Simulation summary

formula; space group; method; net magnetization [μB per atom]
Ba4O3(O2); I4mm; r²SCAN; 0.00
ScOCl; Pmmn; r²SCAN+rVV10; 0.00
Sr2AuSb; Fm-3m; HSE; 0.00
NaHfRuH6; F-43m; r²SCAN; 0.00
PdTeSe; P-3m1; r²SCAN+rVV10; 0.00
Tl2MgCl2; R-3m; rev-vdW-DF2; 0.00
RbPd2Se3; R-3m; r²SCAN+rVV10; 0.00
LiGaSiTe4; I-4; r²SCAN; 0.00